Computed values

HSE03 gives the (100) tetragonal ZrS surface (#129) (film thickness 5.4 Å) (remark: doubtful: it includes the strain energy of another functional's geometry) a specific surface energy of 1.4 J/m^2.
HSE gives the (110) cubic ZnNiHfMg surface (#216) (film thickness 4.4 Å) (remark: doubtful: it includes the strain energy of another functional's geometry) a specific surface energy of 1.4 J/m^2.
DFT-LDA predicts that the (100) tetragonal MnMgSi surface (#129) (film thickness 5.7 Å) (remark: doubtful: it includes the strain energy of another functional's geometry) has a specific surface energy of 1.8 J/m^2.
r²SCAN predicts that the (110) tetragonal AlCo2Si surface (#123) (film thickness 15.2 Å) has a specific surface energy of 2.1 J/m^2.
rev-vdW-DF2 predicts that the (0001) surface of Sc4Pd2Al (R-3m) (22.0 Å film) (remark: doubtful: it includes the strain energy of another functional's geometry) has a specific surface energy of 1.1 J/m^2.
r2SCAN+rVV10 gives the (001) orthorhombic Al2NiSc surface (#63) (film thickness 16.6 Å) a specific surface energy of 2.3 J/m^2.
EAM (force field) gives the (0001) hexagonal CuPd3 surface (#194) (film thickness 8.9 Å) a specific surface energy of 1.5 J/m^2.
HSE gives the (110) monoclinic Au3Pd2Ca2 surface (#12) (film thickness 12.0 Å) (remark: doubtful: it includes the strain energy of another functional's geometry) a specific surface energy of 1.0 J/m^2.
HISS predicts that the (110) cubic AlIrTaLi surface (#216) (film thickness 6.5 Å) (remark: doubtful: it includes the strain energy of another functional's geometry) has a specific surface energy of 2.8 J/m^2.
GGA-PBEsol predicts that the (0001) surface of Nb4VSn2 (R-3m) (13.1 Å film) has a specific surface energy of 2.7 J/m^2.
r2SCAN+rVV10 gives the (010) monoclinic Y6SbTe3S2 surface (#12) (film thickness 6.2 Å) a specific surface energy of 1.1 J/m^2.
GGA-PBEsol predicts that the (100) tetragonal Ga2Rh2Sr surface (#139) (film thickness 8.6 Å) has a specific surface energy of 1.5 J/m^2.